DFT results

Task: estimate the SevenNet-0 (machine-learned potential) result for orthorhombic ordered Zr0.5Hf0.5N (space group Pmma).
Answer: formation energy -1.72 eV per atom

Measurements on VB (Cmcm) find a formation enthalpy of -138.49 kJ/mol (298 K).
Q: What does DFT (LDA) give for CrB-type vanadium monoboride (space group Cmcm) (remark: doubtful: it includes the strain energy of another functional's geometry)?
A: The formation energy is -0.90 eV per atom.